formula & symmetry & case & method & remark & result \\
\hline
loss of one H⁺ and 2 H2O from [Sc(C4H5O6)(H2O)6]²⁺ to give [Sc(C4H4O6)(H2O)4]⁺ in aqueous solution & - & ligand, in any protonation state: L-tartrate & r2SCAN-D4/SMD//B3LYP-D4 with 12 explicit outer waters & the same calculation in ωB97M-V/SMD missed its lab check; the method's mean absolute error on like measurements is 2.6 log units & pK_a at 25 °C -2.4 \\
GaN(0001), with NH2 on three in four of the top Ga atoms and NH3 on the rest, after adsorbing 5.7 HF per nm² & - & removal of one surface atom as NH3(g), 1.05 nm² cell & r2SCAN+rVV10 & not checked against measurements; an upper bound; the polar slab has an unscreened field & energy cost of removal at the easiest site found, with any ligands abstracted from the surface 0.42 eV \\
zinc-blende aluminium arsenide & No. 216 & chromium dopant on an aluminum site, net spin 2 μB at charge +1 and 3 μB at charge 0 & HISS & may be a broken-symmetry spin state; such values missed their lab check & vertical photoluminescence energy for electron capture at charge +1 1.86 eV; vertical defect-to-conduction-band transition energy, initial charge 0 2.24 eV; vertical emission energy for recombination of a valence band hole with the defect in charge state 0 0.14 eV; vertical valence-band-to-defect transition energy, initial charge +1 0.52 eV \\
amorphous Ga-Zn oxide (Ga:Zn = 1:2) & - & O atom (bonded to 1 Ga and 2 Zn; 3.68 Å from the defect) at an O vacancy (charge 0; the missing O was bonded to 1 Ga and 2 Zn; nearest metals Ga at 1.5 Å, Zn at 1.5 Å, Zn at 2.1 Å, Ga at 3.2 Å and Zn at 3.4 Å) & LAK on r2SCAN geometries & such values missed their lab check; a learned potential made the glass; the sign means little, as η is near 1 & ¹⁷O quadrupole coupling C_Q (eQV_zz/h) -3.99 MHz \\